First-principles data

formula, space group, case, functional, remark, result
"freestanding (001)-oriented ZrO2 thin film 6 cation layers thick, cut from the ferroelectric orthorhombic Pca2_1 phase", -, "Hf-doped in the outermost cation plane of the negative polar face, 1 Zr replaced per 1×2 cell of 53 Å², 2 H⁺ per cell added to that face and 2 OH⁻ to the positive face, polar axis c", PBEsol on r²SCAN+rVV10 geometries, the same calculation in r2SCAN+rVV10 missed its lab check, segregation energy from the film's middle (negative if favorable) 0.030 eV per Hf
NH2NH adsorbed on Rh(111) precovered with hexafluoroacetylacetonate at 1.3 per nm², -, "1.57 nm² cell, hfac: hexafluoroacetylacetonate", rev-vdW-DF2, this method missed its lab check on clean surfaces; the clean surface's cell may differ in width, ΔΔE_ads vs. clean surface (positive = weaker binding) -0.33 eV
α-cristobalite SiO2(101) with a surface chlorine density of 4.9 nm⁻², -, "etch step (*O)2SiCl2 + HCl(g) → (*O)SiCl3 + *OH (HCl breaking the Si-O back bond; once the site has reacted with 1 HCl), supercell cross-section 1.63 nm²", rev-vdW-DF2//r²SCAN+rVV10, r2SCAN+rVV10 missed its lab check on barriers, intrinsic activation barrier (referenced to the adsorbed reactants) 1.47 eV; TS energy relative to isolated reactants 1.35 eV; backward barrier 0.45 eV; overall E_a (max. rise from any state to a later state) 1.47 eV
bixbyite yttria, -, "Al(Y)-F(O) complex, energetically preferred configuration in each charge state", r2SCAN, not checked against measurements, "relaxation volume at charge +1, Fermi level at the top of the valence band -13.0 Å3; defect relaxation volume in charge state +1 at E_F = E_CBM -8.7 Å3; minimum dE_f/dε over defect orientations for biaxial tensile strain in the (001) plane, q = +1, E_F at the VBM 101 meV/%; (dE_f/dε_∥)_max over orientations, (001) biaxial strain, tension positive, q = +1, E_F = E_VBM 131 meV/%; rate of change of the formation energy with uniaxial-stress tensile strain along [110], q = +1, Fermi energy at the valence band edge, lowest value over orientations 19 meV/%; upper limit over orientations of the formation energy vs. tensile strain slope, uniaxial stress along [110], charge +1, Fermi energy at the valence band edge 62 meV/%"
"freestanding (001)-oriented ZrO2 thin film 6 cation layers thick, cut from the ferroelectric orthorhombic Pca2_1 phase", -, "[001] polar axis, 1×2 in-plane cell, 2 × (OH⁻ added to the positive side, H⁺ to the negative side), 2 × Zr→Nd substitution and 1 × O vacancy in each 53 Å² cell, dopants at mid-thickness", r²SCAN on r²SCAN+rVV10 geometries, not checked against measurements; includes a rearrangement of a face, "E_sol, Nd from hexagonal Nd2O3, monoclinic ZrO2 given off -0.029 eV per Nd"
wurtzite AlN, P63mc, "Hf on Al's site next to O on N's site, charge -1, spin 1/2, about Cs symmetry, nucleus: N with 4 Al at 1.88 to 1.92 Å, 3.53 Å from the atom with the most spin, mean of 2 alike", HSE06, -, principal component of A(¹⁴N) with the smallest absolute value 13.2 MHz; ¹⁴N principal hyperfine coupling constant (middle by magnitude) 13.3 MHz; ¹⁴N hyperfine A-tensor eigenvalue with the largest absolute value 16.4 MHz; core-polarization correction to the ¹⁴N Fermi-contact hyperfine coupling -0.71 MHz
hydroxyl-terminated α-Al2O3(0001) (15.3 μ-OH/nm²), -, "band of the bend of OH bonded to two Al and Ti (mixed with the bend of OH bonded to two Al; the highest in wavenumber of 4 such; one mode per cell) at the reacting site after the step O-SiMe3* + TiCl4 → O-TiCl3* + SiMe3Cl (earlier: SiMe3(NMe2) binds at O-H and loses NMe2 as HNMe2), supercell cross-section 1.4 nm²", PBEsol, not checked against measurements; the product may have lower forms, IR intensity per cell with the field normal to the surface 2.7 km/mol
amorphous In-Ga oxide (In:Ga = 2:1), -, "In atom (bonded to 5 O and 1 H; to 6 O without the defect; 2.23 Å from the defect) at an O vacancy holding one H (charge +1; as H on metal; the missing O was bonded to 2 In and 1 Ga; nearest metals Ga at 2.0 Å, In at 2.1 Å, In at 2.2 Å, In at 3.4 Å and In at 3.6 Å)", HSE06 on r²SCAN geometries, "such values missed their lab check, which had only other elements; a learned potential made the glass; includes a lasting rearrangement of the glass; the sign means little, as η is near 1", ¹¹⁵In NQCC (C_Q) -119 MHz
cleavage of the Ge–O bond by aqueous HF2⁻ in the Ge(OH)3-OGe(OH)3 cluster model of GeO2, -, "6 extra explicit H2O, [etchant] = 1 M, associative pathway", B3LYP-D4/C-PCM, this method missed its lab check, G(top) − G(bottom) at 25 °C for the two points that set the ωB97M-V barrier -2.7 kJ mol⁻¹
Σ11 (332)[1-10] symmetric tilt grain boundary in rock-salt HfN, -, -, r2SCAN, may depend on the cell's size, nearest-neighbour Hf–Hf spacing (minimum) 2.94 Å; shortest hafnium-nitrogen distance 2.09 Å; nearest-neighbour N–N spacing (minimum) 2.61 Å
"near-interfacial V_O defect with one H atom added, a-ZrO2 on a-SiO2", -, at a depth of 1.2 Å in amorphous ZrO2 from interface 1, HSE06, one site in one model; the defect moves or rebonds away from this site; a lower structure may be missing; the passivant doesn't stay bonded at the defect; includes a wider rearrangement of the stack; an unsure charge correction; its depth differs with its charge; not checked against measurements, "energy released on binding a free H atom, with the Fermi level at the valence-band maximum of amorphous ZrO2 5.91 eV; binding energy of H relative to a free H atom (positive if bound), Fermi level at midgap of amorphous ZrO2 3.38 eV"
GaAs(110) surface without adsorbates, -, "reaction Te (adatom) + As (top layer) → Te (top layer) + As (adatom) (an adatom's exchange into the top layer), periodic surface cell, 1.35 nm²", transition-state theory on r²SCAN+rVV10, not checked against measurements, "log₁₀ of the first-order rate constant for barrier crossing at 400 °C, in s⁻¹ 7.0; log₁₀ of the first-order rate constant for barrier crossing at 550 °C, in s⁻¹ 8.0; log₁₀ of the first-order rate constant for barrier crossing at 700 °C, in s⁻¹ 8.8"
step HCHO* → HCO* + H* on TMM-precovered Ru(0001) (2.9 TMM/nm²), -, "1.02 nm² cell, tmm: trimethylenemethane", optB88-vdW//rev-vdW-DF2, the same calculation in rev-vdW-DF2 missed its lab check on clean surfaces' barriers, forward activation barrier from the adsorbed reactant 0.21 eV; difference in gas-referenced transition-state energy between the covered and clean surfaces (covered − clean) 0.40 eV
short-circuited Ir(110)/HfO2(100)/Ir(110) capacitor with a tetragonal (P42/nmc) film, -, "8 cation planes thick, clamped to the polar phase's lattice, pseudocubic indices, fourfold axis in the plane along the polar phase's long axis, fcc Ir strained to fit the film, abrupt single-domain model, planes counted from an interface, mean of both sides", r²SCAN+rVV10, not checked against measurements, mean Bader charge per cation in cation plane 1 2.52 e; mean Bader charge per cation in cation plane 2 2.65 e; mean Bader charge per cation in cation plane 3 2.66 e; mean Bader charge per cation in cation plane 4 2.66 e
single Fe atom adsorbed at the B step edge (triangular microfacet) of Hf(0001), -, -, r²SCAN+rVV10, "this method missed its lab check on metal adatoms; the adatom is metastable, as it's lower once it enters or rearranges the surface; functionals disagree on its spin; the slab's magnetism may be an artefact", "E_ad at the lower side of the step edge (isolated-atom reference, negative = stable) -4.609 eV"
amorphous Ta2O5 network, -, "reaction Ta-O + HBr → Ta-Br + H-O of one molecule with one Ta-O bond, one representative bond, d(Ta–O) = 1.9 Å, forming ∠Ta–O–Ta = 125° and 140°, attacked Ta bound to 6 O, leaving O to 3 Ta", rev-vdW-DF2 on r²SCAN+rVV10 geometries, the same calculation in r2SCAN+rVV10 missed its lab check on reaction energies; a learned potential made the glass; other bonds change too; the search is unsure in glasses with a metal; the molecule splits at another bond first; the attacked bond doesn't fully break, "reaction energy ΔE referenced to the isolated molecule and the bare glass, negative if favorable 2.12 eV"
beta-silicon nitride, -, "Re(Si), charge 0, spin 1/2, about Cs symmetry, nucleus: Si with 4 N at 1.72 to 1.73 Å, 5.28 Å from the atom with the most spin, mean of 2 alike", HSE06, the isotropic part lacks core polarization, ²⁹Si a_iso -2.51 MHz; anisotropic part b of the silicon-29 hyperfine interaction (where A∥ = a + 2b) -0.29 MHz
bixbyite indium(III) oxide, -, "B(O), q = +5, B relaxed off-site to a vacancy–interstitial-like geometry, no electron–phonon scattering, defect density 1e20 cm⁻³", HSE06 (partly with r²SCAN force constants) + T-matrix and Boltzmann transport, the same calculation in r2SCAN missed its lab check on dopants that give free carriers; the defect's scattering is probably a little low, mean defect scattering rate of 0.5 THz phonons 0.35 ns⁻¹; mean defect scattering rate of 1 THz phonons 5.9 ns⁻¹; mean defect scattering rate of 1.5 THz phonons 32 ns⁻¹; mean defect scattering rate of 2 THz phonons 120 ns⁻¹; mean defect scattering rate of 3 THz phonons 210 ns⁻¹; mean defect scattering rate of 4 THz phonons 180 ns⁻¹
near-interface V_S–O defect in an a-SiO2/ML MoS2 stack, -, 1.5 Å from interface 1 in monolayer MoS2, HSE06+D3(BJ), one site in one model; not checked against measurements, "energy released on binding a free O atom, with the defect in charge state 0 both before and after 6.84 eV; O binding energy vs. the free atom, positive when bound, E_F at the 1L-MoS2 VBM 6.84 eV; E_b (>0 bound, free O atom reference) at midgap E_F in ML MoS2 6.84 eV"
a shorted capacitor of tetragonal (P4mm) KNbO3 (001) between NbO2-ended SrNbO3(001) electrodes, -, "17 cation planes thick, ending in KO, cubic perovskite SrNbO3 strained to fit the film, started as one domain, polarity named as it started, planes counted from the interface that the polarization points away from", r²SCAN+rVV10, "not checked against measurements; the film split into two opposed domains, so its polarization and field are only means", mean Bader charge per cation in cation plane 13 0.83 e; mean Bader charge per cation in cation plane 14 2.82 e; mean Bader charge per cation in cation plane 15 0.83 e; mean Bader charge per cation in cation plane 16 2.80 e; mean Bader charge per cation in cation plane 17 0.83 e
the reactant complex of the gas-phase ligand exchange NiCl2 + SiH2Cl2 → NiHCl + SiHCl3, -, triplet, ωB97X-D3(BJ), -, r(Si–Cl) for the bond made in the reaction 3.16 Å; silicon-chlorine bond order from Mayer analysis for the bond that the reaction forms 0.11
a-In-Ga-O (cation ratio In:Ga = 1:2), -, "O atom (bonded to 1 In and 2 Ga; 3.87 Å from the defect) at interstitial H (charge -1; as a hydroxyl; nearest metals Ga at 2.5 Å, Ga at 2.6 Å, In at 2.8 Å, In at 3.0 Å and In at 3.1 Å)", r2SCAN, "such values missed their lab check; a learned potential made the glass; metals trap two of the electrons, and in HSE06 such forms are almost never as stable as charge +1; includes a lasting rearrangement of the glass", nuclear quadrupole coupling constant C_Q of ¹⁷O 6.29 MHz; η (EFG) 0.28
amorphous In-Ga-Zn oxide (In:Ga:Zn = 5:1:6), -, "Zn atom (bonded to 3 O and 1 H; to 4 O without the defect; 1.74 Å from the defect) at an O vacancy holding two H (charge +2; as one H on metal and a hydroxyl; the missing O was bonded to 4 Zn; nearest metals Zn at 1.9 Å, Zn at 1.9 Å, Zn at 2.0 Å, Zn at 2.0 Å and Ga at 3.6 Å)", r2SCAN, "not checked against measurements; a learned potential made the glass; without the cell's charged background, about 0.2 eV higher per unit of positive charge; with the core hole its sign may differ", "Zn 1s XPS binding energy shift (initial-state approximation) referenced to the mean of all Zn sites in the defect-free film 1.02 eV; ΔE_B(Zn 1s, initial state) with respect to the same site in the defect-free cell 0.96 eV"
Ta at the Σ13 (320)[001] symmetric tilt grain boundary in fcc Cu, -, one solute atom per 0.69 nm², r2SCAN, only its sign was checked against measurements, "Rice-Wang ΔW_sep per solute, no solute migration to a better surface site after cleavage (< 0 embrittling) 1.57 eV; solute-induced change in work of separation, without solute migration to a more stable surface site 0.36 J/m^2"